| crystal | space group | method | elongation of the equilibrium shape | flatness of the equilibrium shape | share of the equilibrium shape on its main form of face [%] | mean surface energy of the equilibrium shape [J/m²] | formation energy of a 5 nm particle [eV per atom] | sphericity of the equilibrium shape |
|---|---|---|---|---|---|---|---|---|
| BiIn4Se3 | I4/mmm, tetragonal | r2SCAN+rVV10 | 1 | 1.04 | 31 | 0.45 | -0.343 | 0.97 |
| Sc6SeS3 | P2_1/m, monoclinic | r²SCAN | 1.04 | 1.11 | 23 | 0.897 | -1.449 | 0.92 |